1. AgCdAlTe3 in Cc, #9: r²SCAN net magnetic moment 0.00 μB per atom
2. Li24AuNb7O32 in R3m: r²SCAN net magnetic moment 0.00 μB per atom
3. Fe2CoPdPt4 in P4mm: r²SCAN (remark: the magnetic order is undecided) net magnetic moment 1.27 μB per atom
4. U2Au3Ga in C2/c, #15: r²SCAN net magnetic moment 0.00 μB per atom
5. Cs2NiO2 in I4/mmm, #139: r²SCAN net magnetic moment 0.00 μB per atom
6. Sr24GaSb8O3(BO3)7 in P-6m2, #187: r2SCANh net magnetic moment 0.00 μB per atom
7. sulvanite-type Cu3NbTe4: r2SCANh net magnetic moment 0.00 μB per atom
8. Ca3PdGe3 in C2/m, #12: r²SCAN net magnetic moment 0.00 μB per atom